Simulation summary

bare monoclinic HfO2(-111), one impact of a neutral 35 eV Ar atom, incident along the normal, aimed at a point 0.1 Å from the highest Hf atom, on a line that passes 1.69 Å from O at the top and 0.10 Å from Hf 0.9 Å below the top, slab at 0 K
functional: r2SCAN molecular dynamics
remark: not checked against measurements; one trajectory, not a mean
reflected Ar kinetic energy: 15.52 eV
scattered Ar energy normalized to its incident energy: 44.3 %
exit angle of the scattered Ar from the surface normal: 10 °
angle between the incoming and outgoing velocity vectors of the reflected argon: 170 °

(0001)-oriented graphite, one impact of a neutral 5 eV Ar atom, 60° off-normal incidence, aimed along a line 1.38 Å from one top-layer C atom and 1.31 Å from another, substrate temperature 0 K
functional: r2SCAN molecular dynamics
remark: not checked against measurements; the total energy wasn't well conserved; the error in the total energy is over a tenth of the energy lost; one trajectory, not a mean
reflected Ar kinetic energy: 3.82 eV
scattered Ar energy normalized to its incident energy: 76.3 %

surface obtained by adding 13.5 F atoms per nm² to pristine Si(100) with tilted dimers in p(2×2) order, one impact of a neutral 25 eV Ar atom, incident along the normal, aimed at a point 0.1 Å from the highest Si atom, on a line that passes 1.30 Å from F 0.8 Å above the top and 1.50 Å from F 0.6 Å above the top, slab at 0 K
functional: r2SCAN molecular dynamics
remark: not checked against measurements; one trajectory, not a mean
reflected Ar kinetic energy: 2.20 eV
scattered Ar energy normalized to its incident energy: 8.8 %
exit angle of the scattered Ar from the surface normal: 23 °
angle between the incoming and outgoing velocity vectors of the reflected argon: 157 °
kinetic energy of the SiF2 ejected from the front: 2.43 eV
exit angle of the SiF2 ejected from the front (from the normal): 18 degrees